DFT results

Within PBEsol ΔSCF on r²SCAN+rVV10 geometries, a C atom (in a molecule with no bond to the surface; bonded to H and 2 N) of intact adsorbed imidazole on amorphous SiO2 with 4.1 OH per nm² (coverage 0.69 per nm²) (remark: its lab check passed, but had no case like this; one small patch, and a learned potential made the glass; the surface is metastable, as it has a lower form) is found to have a core-level C 1s binding energy (from the vacuum level of the adsorbate-free surface, calibrated to one measured line) of 291.79 eV.

A C atom (in C10H14CuO4; bonded to 3 H and C, and to Mo of the surface) of the adsorbed product of the step Cu(acac)2 → Cu(acac)* + acac* on bare Mo(110) (coverage 0.89 per nm²) was studied in RPBE ΔSCF on r²SCAN+rVV10 geometries (remark: its lab check passed, but had no case like this; the product may have lower forms), where its core-level C 1s binding energy (from the Fermi level, calibrated to one measured line) equals 285.03 eV.

A C atom (in C9H24HfN3; bonded to 2 H, N and C; one of 3 alike) of the adsorbed product of the step Si-H* + Hf(NEtMe)4 → Si-Hf(NEtMe)3* + HNEtMe on dimerized Si(100) (2×1) with a monolayer of H, one on each dimer atom (adsorption density 0.85 nm⁻²) was studied in r²SCAN ΔSCF on r²SCAN+rVV10 geometries (remark: its lab check passed, but had no case like this; the product may have lower forms), where its core-level C 1s binding energy (from the vacuum level of the adsorbate-free surface, calibrated to one measured line) equals 290.80 eV.

Within r²SCAN ΔSCF on r²SCAN+rVV10 geometries, a C atom (bonded to 3 H and Ga, and to Hf of the surface) of intact adsorbed GaMe3 on pristine (-111) facet of m-HfO2 (adsorption density 0.76 nm⁻²) (remark: its lab check passed, but had no case like this) is found to have a core-level C 1s binding energy (from the vacuum level of the adsorbate-free surface, calibrated to one measured line) of 288.63 eV.